Computed values

crystal & system & functional & remark & result \\
\hline
pristine Cu(111) & reaction Ru(C6H6)(chd) → C12H13Ru* + H* (by C-H scission; Ru(C6H6)(chd) = (benzene)(1,3-cyclohexadiene)ruthenium) at a full inhibitor layer of aniline (bound by aniline → C6H6N* + ½ H2; 5.4 per nm²), less one molecule per cell,, at a gas pressure of 10 Pa, in a 1.48 nm² simulation cell & transition-state theory on rev-vdW-DF2//r2SCAN+rVV10 & not checked against measurements; a higher saddle may lie on the way; a surface atom is drawn up, over an unknown barrier; an unconfirmed saddle; assumes that the H is carried off; with estimated vibrations & log10 of the net rate per site in s⁻¹ at 150 °C, ignoring competing reactions -37.3; log10 of the net rate per site in s⁻¹ at 250 °C, ignoring competing reactions -30.3; log10 of the net rate per site in s⁻¹ at 350 °C, ignoring competing reactions -25.5 \\
bare C54 TiSi$_{2}$(001) surface & reaction [C2H3O2]* + Hf(NMe2)4 → NMe2* + [C2H3O2]Hf(NMe2)3* (Hf(NMe2)4 = tetrakis(dimethylamido)hafnium) at a full inhibitor layer of acetic acid (bound by AcOH → C2H3O2* + H*; 3.2 per nm²), at a gas pressure of 10 Pa, in a 1.57 nm² simulation cell & transition-state theory on optB88-vdW//r2SCAN+rVV10 & not checked against measurements; from a constrained structure, not a true saddle; the product can fall back, so it assumes a further step that takes 1 s; the slab has a lower form; with estimated vibrations & log10 of the net rate per site in s⁻¹ at 150 °C, ignoring competing reactions -13.1; log10 of the net rate per site in s⁻¹ at 250 °C, ignoring competing reactions -14.5; log10 of the net rate per site in s⁻¹ at 350 °C, ignoring competing reactions -15.4 \\
pristine Ru(0001) & reaction CH3S* + H2 → MeSH + H* at a full inhibitor layer of methanethiol (bound by MeSH → CH3S* + ½ H2; 6.3 per nm²), at a gas pressure of 10 Pa, in a 1.57 nm² simulation cell & transition-state theory on optB88-vdW//r2SCAN+rVV10 & r2SCAN+rVV10 missed its lab check on layers' densities and losses; the loss may only thin the layer & log10 of the net rate per site in s⁻¹ at 150 °C, ignoring competing reactions -11.6; log10 of the net rate per site in s⁻¹ at 250 °C, ignoring competing reactions -8.0; log10 of the net rate per site in s⁻¹ at 350 °C, ignoring competing reactions -5.6; log10 of the net rate per site in s⁻¹ at 450 °C, ignoring competing reactions -3.9 \\
TiN(111) ending in a complete oxygen layer at the would-be nitrogen sites, with every third O atom bonded to H & reaction Mo(C6H6)2 → Mo(C6H6)* + C6H6, at a gas pressure of 10 Pa, in a 0.93 nm² simulation cell & transition-state theory on r2SCAN+rVV10 & this method missed its lab check on sticking probabilities; a lower path may exist; a structure isn't fully relaxed & log10 of the net rate per site in s⁻¹ at 150 °C, ignoring competing reactions -9.1; log10 of the net rate per site in s⁻¹ at 250 °C, ignoring competing reactions -7.2; log10 of the net rate per site in s⁻¹ at 350 °C, ignoring competing reactions -5.9; log10 of the net rate per site in s⁻¹ at 450 °C, ignoring competing reactions -4.9 \\
amorphous WO3 with 4.1 OH per nm² (a model of tungsten's native oxide) & reaction C2H5O* + H2 → EtOH + H* at a full inhibitor layer of ethanol (bound by EtOH + OH* → C2H5O* + H2O; 3.4 per nm²), 1.46 nm² cell, gas at 10 Pa & transition-state theory on rev-vdW-DF2//r2SCAN+rVV10 & r2SCAN+rVV10 missed its lab check on layers' densities and losses; one patch of a glass that a learned potential made; the loss may only thin the layer & log10 of the net rate per site in s⁻¹ at 150 °C, ignoring competing reactions -20.3; log10 of the net rate per site in s⁻¹ at 250 °C, ignoring competing reactions -15.9; log10 of the net rate per site in s⁻¹ at 350 °C, ignoring competing reactions -13.0; log10 of the net rate per site in s⁻¹ at 450 °C, ignoring competing reactions -10.8 \\
β-Si3N4(0001) with 6.0 OH and 6.0 NH per nm², carrying the product of O-H* + Ru(PhEt)(Et-chd) → O-Ru(PhEt)(Et-chd·H)* & reaction Ru(PhEt)(Et-chd·H)* + H2 → Ru(Et-chd·H)(H2)* + PhEt (with further changes of bonds), 1.50 nm² cell, gas at 10 Pa & transition-state theory on rev-vdW-DF2//r2SCAN+rVV10 & not checked against measurements; a lower path may exist; from a constrained structure, not a true saddle; other bonds change too; the ligand could probably leave far faster unaided; the slab has a lower form; with estimated vibrations & log10 of the net rate per site in s⁻¹ at 150 °C, ignoring competing reactions -10.5; log10 of the net rate per site in s⁻¹ at 250 °C, ignoring competing reactions -7.9; log10 of the net rate per site in s⁻¹ at 350 °C, ignoring competing reactions -6.2; log10 of the net rate per site in s⁻¹ at 450 °C, ignoring competing reactions -4.9 \\
amorphous TiO2 with 4.1 OH per nm² & reaction O-H* + TiCl4 → O-TiCl3* + HCl at a full inhibitor layer of acetylacetone (enol) (bound by Hacac + OH* → C5H7O2* + H2O; 2.0 per nm²), 1.46 nm² cell, gas at 10 Pa & transition-state theory on rev-vdW-DF2//r2SCAN+rVV10 & not checked against measurements; from a constrained structure, not a true saddle; one patch of a glass that a learned potential made; the products lie above the transition state; with estimated vibrations & log10 of the net rate per site in s⁻¹ at 150 °C, ignoring competing reactions 4.2; log10 of the net rate per site in s⁻¹ at 250 °C, ignoring competing reactions 4.0; log10 of the net rate per site in s⁻¹ at 350 °C, ignoring competing reactions 3.7 \\
amorphous SiO$_{2}$ surface with an OH density of 4.1 nm⁻² & reaction Mo(MeCp)(CO)2(NO) → Mo(MeCp)(CO)(NO)* + CO (Mo(MeCp)(CO)2(NO) = dicarbonyl(methylcyclopentadienyl)(nitrosyl)molybdenum) at a full inhibitor layer of (dimethylamino)trimethylsilane (bound by SiMe3(NMe2) + H* → SiC3H9* + C2H7N; 2.8 per nm²), less one molecule per cell,, at a gas pressure of 10 Pa, in a 1.45 nm² simulation cell & transition-state theory on HSE06-D3(BJ)//r2SCAN+rVV10 & not checked against measurements; an unconfirmed saddle; one patch of a glass that a learned potential made; the slab has a lower form; with estimated vibrations & log10 of the net rate per site in s⁻¹ at 150 °C, ignoring competing reactions -15.2; log10 of the net rate per site in s⁻¹ at 250 °C, ignoring competing reactions -12.7; log10 of the net rate per site in s⁻¹ at 350 °C, ignoring competing reactions -11.0 \\
amorphous HfO$_{2}$ surface with an OH density of 6.7 nm⁻² & reaction O-H* + HfCpCl3 → O-Hf(C5H5)Cl2* + HCl (HfCpCl3 = trichloro(cyclopentadienyl)hafnium) at a full inhibitor layer of aniline (bound by aniline + OH* → C6H6N* + H2O; 4.2 per nm²), at a gas pressure of 10 Pa, in a 1.19 nm² simulation cell & transition-state theory on rev-vdW-DF2//r2SCAN+rVV10 & not checked against measurements; a higher saddle may lie on the way; from a constrained structure, not a true saddle; one patch of a glass that a learned potential made; the products lie above the transition state; with estimated vibrations & log10 of the net rate per site in s⁻¹ at 150 °C, ignoring competing reactions -28.6; log10 of the net rate per site in s⁻¹ at 250 °C, ignoring competing reactions -23.7; log10 of the net rate per site in s⁻¹ at 350 °C, ignoring competing reactions -20.3 \\
H-terminated Ge(100)-(2×1), one H per surface dimer atom & reaction Ge-H* + MoCl5 → Ge-Cl* + MoHCl4, at a gas pressure of 10 Pa, in a 1.28 nm² simulation cell & transition-state theory on optB88-vdW//r2SCAN+rVV10 & r2SCAN+rVV10 missed its lab check on sticking probabilities; a lower path may exist; an electron probably moves on adsorption; with estimated vibrations & log10 of the net rate per site in s⁻¹ at 150 °C, ignoring competing reactions 3.2; log10 of the net rate per site in s⁻¹ at 250 °C, ignoring competing reactions 2.4; log10 of the net rate per site in s⁻¹ at 350 °C, ignoring competing reactions 1.9; log10 of the net rate per site in s⁻¹ at 450 °C, ignoring competing reactions 1.6 \\
pristine W(110) & reaction [C4H9S]* + SiH(NMe2)3 → NMe2* + [C4H9S]SiH(NMe2)2 (SiH(NMe2)3 = tris(dimethylamino)silane) at a full inhibitor layer of butanethiol (bound by BuSH → C4H9S* + ½ H2; 6.1 per nm²), less one molecule per cell,, at a gas pressure of 10 Pa, in a 1.48 nm² simulation cell & transition-state theory on optB88-vdW//r2SCAN+rVV10 & not checked against measurements; from a constrained structure, not a true saddle; the final products' energy is unknown; the reference layer relaxed to a lower form; with estimated vibrations & log10 of the net rate per site in s⁻¹ at 150 °C, ignoring competing reactions -52.2; log10 of the net rate per site in s⁻¹ at 250 °C, ignoring competing reactions -43.0; log10 of the net rate per site in s⁻¹ at 350 °C, ignoring competing reactions -36.8 \\
amorphous Ta$_{2}$O$_{5}$ with 4.7 OH per square nanometre, following O-H* + MoOF$_{4}$ → O-MoOF$_{3}$* + HF & reaction MoOF3* + H2 → MoHOF2* + HF, at a gas pressure of 10 Pa, in a 1.27 nm² simulation cell & transition-state theory on optB88-vdW//r2SCAN+rVV10 & not checked against measurements; an unconfirmed saddle; one patch of a glass that a learned potential made; the precursor's own reaction is doubtful; the slab has a lower form; with estimated vibrations & log10 of the net rate per site in s⁻¹ at 150 °C, ignoring competing reactions -13.4; log10 of the net rate per site in s⁻¹ at 250 °C, ignoring competing reactions -9.9; log10 of the net rate per site in s⁻¹ at 350 °C, ignoring competing reactions -7.7; log10 of the net rate per site in s⁻¹ at 450 °C, ignoring competing reactions -6.2 \\
amorphous Al$_{2}$O$_{3}$ surface with an OH density of 7.2 nm⁻² & reaction O-H* + MoO2Cl2 → O-MoO2Cl* + HCl at a full inhibitor layer of butylsilane (bound by SiH3(nBu) + H* → SiC4H11* + H2; 2.7 per nm²), at a gas pressure of 10 Pa, in a 1.11 nm² simulation cell & transition-state theory on HSE06-D3(BJ)//r2SCAN+rVV10 & not checked against measurements; one patch of a glass that a learned potential made; the slab has a lower form; with estimated vibrations & log10 of the net rate per site in s⁻¹ at 250 °C, ignoring competing reactions 3.7; log10 of the net rate per site in s⁻¹ at 400 °C, ignoring competing reactions 2.7; log10 of the net rate per site in s⁻¹ at 550 °C, ignoring competing reactions 2.0 \\
amorphous MoO3 with 4.1 OH per nm² (a model of molybdenum's native oxide) & reaction [C2H5O]* + Ru(tmm)(CO)3 → [C2H5O]Ru(tmm)(CO)2* + CO (Ru(tmm)(CO)3 = tricarbonyl(trimethylenemethane)ruthenium) at a full inhibitor layer of ethanol (bound by EtOH + OH* → C2H5O* + H2O; 3.4 per nm²), less one molecule per cell,, 1.46 nm² cell, gas at 10 Pa & transition-state theory on optB88-vdW//r2SCAN+rVV10 & not checked against measurements; from a constrained structure, not a true saddle; one patch of a glass that a learned potential made; with estimated vibrations & log10 of the net rate per site in s⁻¹ at 150 °C, ignoring competing reactions -11.9; log10 of the net rate per site in s⁻¹ at 250 °C, ignoring competing reactions -9.7; log10 of the net rate per site in s⁻¹ at 350 °C, ignoring competing reactions -8.1 \\
AlN(0001), with NH2 on three in four of the top Al atoms and NH3 on the rest, carrying the product of RuCpEt(CO)2 → Ru(C5H5)Et(CO)* + CO & reaction Ru(C5H5)Et(CO)* + H2 → Ru(C5H5)Et(CO)(H2) (which leaves the surface, with the co-reactant's H-H bond parted), at a gas pressure of 10 Pa, in a 1.00 nm² simulation cell & transition-state theory on r2SCAN+rVV10 & not checked against measurements; the polar slab has an unscreened field; the precursor's own reaction is doubtful & log10 of the net rate per site in s⁻¹ at 150 °C, ignoring competing reactions -2.6; log10 of the net rate per site in s⁻¹ at 250 °C, ignoring competing reactions -1.1; log10 of the net rate per site in s⁻¹ at 350 °C, ignoring competing reactions -0.1; log10 of the net rate per site in s⁻¹ at 450 °C, ignoring competing reactions 0.6 \\
Si0.5Ge0.5(100)-(2×1), with one H on each dimer atom & reaction Ge-H* + Si3H8 → Ge-SiH3* + SiH3(SiH3), 1.22 nm² cell, gas at 10 Pa & transition-state theory on optB88-vdW//r2SCAN+rVV10 & r2SCAN+rVV10 missed its lab check on sticking probabilities; one random arrangement of the alloy; with estimated vibrations & log10 of the net rate per site in s⁻¹ at 150 °C, ignoring competing reactions -19.6; log10 of the net rate per site in s⁻¹ at 250 °C, ignoring competing reactions -16.1; log10 of the net rate per site in s⁻¹ at 350 °C, ignoring competing reactions -13.6; log10 of the net rate per site in s⁻¹ at 450 °C, ignoring competing reactions -11.8 \\